First-principles data

pristine RuAl(110), surface Ru atom (bonded to 6 Al and 4 Ru, and to 2 C and Ru of the adsorbate; 0.2 Å above the adsorbate-free surface's top heavy atom) beside reacted Ru(EtCp)2 (split into C14H17Ru (on Al and Ru) and H (on Ru)), adsorbed at a surface density of 1.00 × 10¹⁴ per cm² | PBEsol ΔSCF on r²SCAN+rVV10 geometries (remark: its lab check passed, but had no case like this; other products may be lower) | Ru 3d5/2 chemical shift referenced to the substrate's own Ru 3d5/2 line: 0.46 eV